Simulation summary

Task: estimate the PBE+D3 result for HgInO2 [P4mm] (remark: doubtful: it includes the strain energy of another functional's geometry).
Answer: heat of formation -0.54 eV atom⁻¹

Q: What does DFT-LDA give for SnGeSb4Te8 [C2/m] (remark: doubtful: it includes the strain energy of another functional's geometry)?
A: The heat of formation is -0.02 eV atom⁻¹.

Q: What does GGA-PBE give for ReRu [Pm-3m]?
A: The heat of formation is 0.56 eV atom⁻¹.

Q: What does PBE+D3 give for a two-dimensional crystal of SnCuO2 (remark: doubtful: it includes the strain energy of another functional's geometry)?
A: The heat of formation is -0.71 eV atom⁻¹.